Within SevenNet-0 (machine-learned potential), Cs2UI6 (P-3m1) is found to have a formation energy of -1.37 eV atom⁻¹.